Simulation summary

ZnSeO4 (zinc selenate) in I41/a, No. 88, uniaxial [100] strain of +0.75% / r²SCAN+D4 / theoretical lowest direct bandgap: 3.026 eV
CuAg3Hg2Si2S8 in P1 / GGA-PBEsol / volume: 20.9 Å³/atom
Cs4IrS4 in C2/m, No. 12, uniaxial [100] strain of +1.5% / r²SCAN+D3(BJ) (remark: not the ground state) / largest single-site spin moment (m_max): 1.370 μB / strain energy per atom: 0.344 meV per atom / uniaxial stress (tension positive): 0.216 GPa
TiSHCl in R3m, +0.8% biaxial strain in the (0001) plane / DFT-LDA / hole effective mass (harmonic mean over directions): 1.355 m0 / strain energy per atom: 1.312 meV per atom / average in-plane stress (tensile positive): 2.015 GPa
Al3B2Sb5 in I-4m2, No. 119 / r2SCAN meta-GGA / volume: 24.7 Å³/atom
pyrochlore bismuth stannate, uniaxial [110] strain of -1% / GGA-PBEsol / optical absorption threshold at 10 per micron: 3.483 eV / R at 589 nm: 20.39 % / 589 nm refractive index: 2.647 / absorption index k at 589 nm: 0.000 / 193 nm refractive index: 1.718 / absorption index k at 193 nm: 1.915
Sc2Cu2Ga in P4/mbm, No. 127, uniaxial [110] strain of +2.4% / r2SCAN meta-GGA / uniaxial stress (tension positive): 2.422 GPa
Ti3Ir in Immm, No. 71 / HSE06 hybrid DFT / K_0: 178 GPa
MnCo2Sn in Fm-3m, +1.5% biaxial strain in the (111) plane, other dimensions held / HSEsol / average DOS within approximately ±0.2 eV of the Fermi level: 0.599 states/eV per atom / spin polarization ratio near the Fermi energy: -53.66 % / largest single-site spin moment (m_max): 3.836 μB [experimental value: unstrained MnCo2Sn (L2_1, Fm-3m): ordered moment = 4 μB (for Mn)]
K2FeSe2 in Ibam / HLE16 / net magnetic moment μ: 0.80 μB per atom
CoIn3 in P42/mnm, No. 136, +1.6% (100) biaxial strain / DFT-LDA / theoretical electronic band gap: 0.00 eV
RuTiTaO6 in P42nm, No. 102, -1% (001) biaxial strain / r2SCAN meta-GGA / net magnetic moment μ: 0.11 μB per atom
HfCrAl6 in P4/mmm, spins parallel / SOGGA / net magnetic moment μ: 0.20 μB per atom
Cd3Hg3S4Te2 in P3m1, No. 156 / GGA-PBEsol / formation energy from the elements: -0.32 eV atom⁻¹
ordered HgSe0.375Te0.625 in P3m1, No. 156 / revPBE0 (remark: doubtful: the run may have ended in a false, metastable or unconverged electronic or spin state) / theoretical lowest direct bandgap: 0.395 eV
Ta2OsIr2NiZn2 in C222, No. 21, C222-ordered / GGA-PBEsol / formation energy from the elements: -0.36 eV atom⁻¹
In2ZrCl6 in P-31m, No. 162, at a pressure of 6 GPa / r²SCAN+rVV10 / volume: 24.8 Å³/atom
Al2TeS4 in C2/m, No. 12 / GLLB-SC / theoretical electronic band gap: 2.75 eV
BaSrNiSbO6 in F-43m, No. 216, +1% (001) biaxial strain / r2SCAN meta-GGA / average DOS within approximately ±0.2 eV of the Fermi level: 0.165 states/eV per atom / strain energy per atom: 1.946 meV per atom / average in-plane stress (tensile positive): 2.800 GPa
pyrochlore yttrium ruthenate, -1.5% strain along [001], no Poisson relaxation / HSE06 hybrid DFT (remark: doubtful: the cells may be in different spin or electronic states, so their differences needn't come from the stated change) / net magnetic moment μ: 0.00 μB per atom
NiGe2F6 in C2/m, No. 12 / LDA+U / theoretical electronic band gap: 3.28 eV
VRu3 in Pm-3m, No. 221, in the VCo3 lattice / rSCAN / theoretical electronic band gap: 0.00 eV
Mg2ScN in R-3m, No. 166 / BEEF-vdW / elastic constant C44: 16.60 GPa / ν_VRH: 0.304 / polycrystalline longitudinal sound velocity: 6.226 km/s / aggregate shear-wave velocity V_S: 3.301 km/s / Debye temperature Θ_D from the average sound velocity: 421.2 K
ScPdGa in P63/mmc, No. 194 / SCAN+rVV10 / volume: 16.8 Å³/atom